Calculated properties

Mo₃ReS₄Se₄ [#156], tellurium dopant on a selenium site (Te(Se)) (site 3 of 4), 1 in 12 / DFT (LDA) (remark: doubtful: it includes the strain energy of another functional's geometry) / ΔE_sub: 0.83 eV
9R-BaRuO₃ [#166], cobalt dopant on a ruthenium site (Co(Ru)) (site 1 of 2), 11.1% Co / DFT-r2SCAN / DOS within ~0.4 eV of E_F: 0.580 states/eV per atom